Computed values

formula  symmetry  system  method  remark  result
Ge(100)-(2×1), with one H on each dimer atom  -  etch step (*Ge)2(*GeH)Ge(OH) + H2O(g) + NH3(g) → (*Ge)(*GeH)Ge(OH)2 + *GeH + NH3(g) (H2O breaking the Ge-Ge back bond, with NH3 as the proton's relay), 1.28 nm² cell  HSE06-D3(BJ)//r2SCAN+rVV10  not checked against measurements  E_coads (both molecules before reaction, negative when bound) -1.04 eV; reaction energy ΔE_r (free reactants → free products) 0.54 eV; energy of the adsorbed products relative to the separated reactants 0.15 eV; desorption energy of the gas-phase product 0.39 eV
a single V adatom on Cu(110)  -  -  transition-state theory on PBEsol with r2SCAN+rVV10's prefactor  the same calculation in r2SCAN+rVV10 missed its lab check on barriers; the adatom is metastable, as it's lower once it enters or rearranges the surface  single-path hopping rate in the most favourable direction at 25 °C 2.2e+09 s⁻¹; single-path hopping rate in the most favourable direction at 100 °C 8.8e+09 s⁻¹; single-path hopping rate in the most favourable direction at 250 °C 4.3e+10 s⁻¹; single-path hopping rate in the most favourable direction at 400 °C 1.1e+11 s⁻¹
the reaction Ta(CH3OH)(CH3O)4(NH)* → Ta(CH3O)4(NH)* + CH3OH* on N-terminated ε-TaN(10-11)  -  -  harmonic transition-state theory on RPBE//rev-vdW-DF2  an earlier saddle may be higher; no saddle was found on the path  log10 k_f(200 °C) in s⁻¹ 11.0; log10 k_f(300 °C) in s⁻¹ 11.4; log10 k_f(400 °C) in s⁻¹ 11.7; common logarithm of the rate constant of the back reaction in s⁻¹ per site, at 300 °C and unit coverages -1.1
α-cristobalite SiO2(101) with 4.9 single silanols per nm²  -  surface O atom (bonded to H and Si, and to Ga of the adsorbate; level with the adsorbate-free surface's top heavy atom) beside the adsorbed product of the step O-GaEt2* → O-Ga(CH2CH2)* + C2H6 (earlier: GaEt3 binds at O-H and loses Et as C2H6), coverage 0.61 per nm²  r2SCAN+rVV10  the product may have lower forms  bonded O–H distance 0.97 Å; bonded O–Si distance 1.68 Å; distance from surface O to the bonded Ga atom of the adsorbate 2.10 Å
amorphous In-Ga-Zn oxide (In:Ga:Zn = 2:1:2)  -  O atom (neighbours Ga at 1.88 Å (which has 5 O), Zn at 2.04 Å (4 O), In at 2.18 Å (4 O), In at 2.25 Å (6 O); 2.43 Å from the defect) at an O vacancy (charge +2; the missing O was bonded to 2 In and 1 Zn; nearest metals In at 1.7 Å, In at 2.4 Å, Zn at 2.8 Å, Ga at 3.1 Å and Zn at 3.5 Å)  r2SCAN  such values missed their lab check; a learned potential made the glass  ¹⁷O quadrupolar coupling constant C_Q 2.75 MHz; quadrupolar asymmetry 0.42
aluminum antimonide AlSb  -  vanadium substitutional on aluminum, with the pure elements as reservoirs  r2SCAN+rVV10 with HSE06 band edges  not checked against measurements  formation energy (E_F = E_g/2) 1.30 eV; favoured charge state with the Fermi energy at the middle of the band gap 0.00 e
cubic Sc-Al compound ScAl  Pm-3m, #221  vacancy-assisted chromium migration, on Sc's site, paired with a vacancy of Sc  PBEsol on r2SCAN geometries  the same calculation in r2SCAN missed its lab check; the whole cell distorts, so it may depend on the cell's size; an upper bound  diffusion activation energy at constant vacancy concentration 1.54 eV
Σ3 (111)[1-10] symmetric tilt grain boundary in L12 Al3Sc  -  pulled along its normal at 0 K with the lateral lattice held, 40-site bicrystal 5.8 Å across at its narrowest with boundaries 12 Å apart, 450 eV cutoff  PBEsol  not checked against measurements; usually a few % past an instability  theoretical tensile strength from the maximum of the normal stress–strain curve 14.9 GPa
HfZrO4  Pc  W on Hf's site next to Y on Hf's site, polar orthorhombic phase, Hf and Zr in alternate (001) planes, charge -1, spin 1, about C1 symmetry, nucleus: O with 1 W at 2.04 Å, 1 Hf at 2.13 Å and 1 Zr at 2.15 Å, 2.04 Å from the atom with the most spin  PBEsol on HSE06 geometries  -  a_iso(¹⁷O) 2.88 MHz; uniaxial hyperfine constant b of the oxygen-17 nucleus (A∥ = a + 2b) 2.16 MHz; nuclear quadrupole coupling constant of ¹⁷O 2.44 MHz; Voronoi spin population of the atom 0.084 electrons
In-Ga-Zn oxide (amorphous, 5:1:3 metal atomic ratio)  -  O atom (neighbours Ga at 2.00 Å (which has 6 O), In at 2.14 Å (6 O), In at 2.19 Å (6 O), In at 2.25 Å (5 O)), defect-free, quenched sample 6  HSE06 ΔSCF on r2SCAN geometries  not checked against measurements; a learned potential made the glass  XPS chemical shift ΔE_b of the O 1s level relative to its mean in the defect-free film 0.05 eV
gaseous Ta(CH2SiMe3)Cl4  -  name: tetrachloro(trimethylsilylmethyl)tantalum  G0W0@ωB97X-D3(BJ)//ωB97X-D3(BJ)  not checked against measurements  binding energy of occupied level 1, counted from the highest, with levels of like energy grouped 10.5 eV; binding energy of occupied level 2, counted from the highest, with levels of like energy grouped 11.0 eV; binding energy of occupied level 3, counted from the highest, with levels of like energy grouped 11.1 eV; binding energy of occupied level 4, counted from the highest, with levels of like energy grouped 11.4 eV; binding energy of occupied level 5, counted from the highest, with levels of like energy grouped 11.7 eV; binding energy of occupied level 6, counted from the highest, with levels of like energy grouped 12.0 eV
HfO2(001) (monoclinic, aminated, 3.8 bridging NH2 + 3.8 bridging OH per nm²)  -  surface Hf atom (bonded to 5 O and N, and to F of the adsorbate; 1.1 Å below the adsorbate-free surface's top heavy atom; Hf-O 2.08 to 2.32 Å, Hf-N 2.23 Å, Hf-adsorbate F 1.97 Å) beside reacted ClF3 (split into ClF (with no bond to the surface) and 2 × F (on Hf)), coverage 0.95 per nm²  r2SCAN ΔSCF on r2SCAN+rVV10 geometries  its lab check passed, but had no case like this; the surface is metastable, as it has a lower form; its calibration, in a metal, may not carry over; other products may be lower; less sure for a transition metal in a compound  Hf 4f7/2 core-level binding energy (CLBE, from the surface's pre-adsorption vacuum level, aligned to one measured peak) 21.10 eV
LaF3(0001)  -  ligand transfer F* + Ga(CH3)3 → CH3* + GaF(CH3)2, which hands CH3 to a top La atom (originally bonded to 9 F), 1.33 nm² cell  HSE06-D3(BJ)//r2SCAN+rVV10  not checked against measurements; the ligand ends on another atom  reaction energy ΔE = E(separated products) − E(separated reactants) 1.60 eV; product desorption energy 1.05 eV
amorphous GeO2  -  reaction Ge-O + CH3OH → Ge-OCH3 + H-O of one molecule with one Ge-O bond, at one 1.75 Å bond picked for a low transition state, with the attacked Ge bonded to 4 O, and the leaving O to 2 Ge at an angle of 113° to the bond  r2SCAN+rVV10  this method missed its lab check on reaction energies; a learned potential made the glass; the attacked bond doesn't fully break  reaction Gibbs energy at 25 °C and 1 bar partial pressure of each gas -0.14 eV; reaction Gibbs energy at 400 °C and 1 bar partial pressure of each gas 0.47 eV; reaction Gibbs energy at 900 °C and 1 bar partial pressure of each gas 1.23 eV
defect complex of an oxygen vacancy and an added nitrogen atom near the a-HfO2/a-SiO2 heterointerface  -  1.2 Å into the amorphous HfO2 from interface 1  r2SCAN  one site in one model; a nearby site is lower; a lower state of another sort isn't counted; a lower structure may be missing; not checked against measurements  passivation energy with respect to molecular N2 for E_F at midgap of amorphous HfO2 (exothermic < 0) -0.71 eV; reaction energy of passivation by NH3 with release of 3/2 H2, Fermi level at midgap of amorphous HfO2 (negative = exothermic) 0.28 eV
short-circuited Ir(111)/Hf0.5Zr0.5O2(111)/Ir(111) capacitor with the film in the ferroelectric Pca2_1 phase  -  6 cation planes thick, ordered alloy, fcc Ir strained to fit the film, abrupt single-domain model, polarization counted from cubic fluorite, with 1/2 H added for each outermost cation at its top interface, polarized toward the top interface  PBEsol on r2SCAN+rVV10 geometries  not checked against measurements; includes any change in the interface's reconstruction  H incorporation energy at the interface vs. the stoichiometric interface and H2 at 0 K (uncorrected) -0.41 eV per H added
InGaZnO4 (R3m) with Ge on 11.1% of the Zn sites (1.4×10²¹ cm⁻³)  -  crystal with Ga and Zn in separate layers, periodic array of neutral dopants, at the undoped r2SCAN lattice, site symmetry m, no spin-orbit coupling  r2SCAN  not checked against measurements  impurity scattering potential for electrons (rms matrix element times cell volume) at q = 0.73 Å⁻¹ and 1.51 eV from the conduction band edge 62 eV Å³
bare (-111) surface of the monoclinic polymorph of ZrO2  -  ordered monolayer of the carboxylic acid C12H24O2 (R-COOH → RCOO* + H*, R = undecyl, H* on a surface anion), 4.51 molecules per nm², 2 per cell  rev-vdW-DF2  not checked against measurements  monolayer formation energy per molecule from the uncoated substrate and the vapor (negative values favorable) -2.73 eV; area-normalized reaction energy with respect to the uncoated substrate and the vapor (negative values favorable) -12.3 eV/nm²
SiH3 on Si-terminated Mo3Si(110) with 17.7 F atoms per nm² preadsorbed  -  1.35 nm² cell  rev-vdW-DF2  the surface itself rearranges; the layer rearranges into a higher form than its reference, and a lower one may exist  Bader charge on the adsorbate (net) 0.35 e; ΔΦ_ads -0.38 eV; ω_max of the adsorbate (harmonic) 2213 cm⁻¹
Ni2Si  Pnma  free-standing 1.05 nm diameter [010] nanowire, 30 atoms per repeat, as Ni20Si10  RPBE on rescaled r2SCAN geometries  not checked against measurements  formation energy per atom relative to the parent bulk crystal at 0 K 0.496 eV atom⁻¹; surface excess energy based on nominal area at 0 K 1.88 J/m²
In-Ga-Zn oxide (amorphous, 10:1:1 metal atomic ratio)  -  In atom (neighbours O at 2.12, 2.13, 2.19, 2.28 and 2.35 Å; H at 1.90 Å; nearest metal In at 3.30 Å; 1.9 Å from the defect) at an O vacancy with one H 2.1 Å away (charge -1; as H on metal; the missing O was bonded to 3 In and 1 Zn; the metals nearest to the vacant site are In at 1.6 Å, In at 1.8 Å, Zn at 2.4 Å, In at 2.8 Å and In at 3.5 Å)  r2SCAN ΔSCF  not checked against measurements; a learned potential made the glass; it may ionize in a larger cell; metals trap two of the electrons, and in HSE06 such forms are almost never as stable as charge +1; without the cell's charged background, about 0.2 eV higher per unit of positive charge  XPS chemical shift ΔE_b of the In 3d level relative to its mean in the defect-free film -0.38 eV
amorphous Ta50Si20N30 with one Ta atom replaced by Pt  -  mean over sites  RPBE on r2SCAN geometries  not checked against measurements; a learned potential made the glass; sites were chosen for an easy hop of the host's atom  energy gained on bringing a Ta vacancy from far away to a neighbouring site 0.19 eV
a-SiO2 (1 OH per 6 Si, Si36O75H6 supercell)  -  reaction Si-O + H2S → Si-SH + H-O of one molecule with one Si-O bond, at one 1.63 Å bond picked for a low transition state, with the attacked Si bonded to 4 O, and the leaving O to 2 Si at an angle of 136° to the bond  transition-state theory on r2SCAN+rVV10  not checked against measurements; the glass is a bond-switching model; may be several orders of magnitude too high; no tunnelling or back reaction  log10 of the rate constant in s⁻¹ from the pre-reaction complex at 25 °C -9.2; log10 of the reaction rate per bond in s⁻¹ at 25 °C, in equilibrium with the gas at 1 bar -11.0
a-InZnO (In:Zn = 5:1)  -  O atom (bonded to 2 In and 1 Zn; 2.96 Å from the defect) at interstitial H (charge +1; as a hydroxyl; nearest metals In at 2.5 Å, In at 2.6 Å, In at 2.7 Å, In at 2.8 Å and Zn at 2.9 Å)  LAK on r2SCAN geometries  such values missed their lab check; a learned potential made the glass  ¹⁷O quadrupolar coupling constant C_Q -3.47 MHz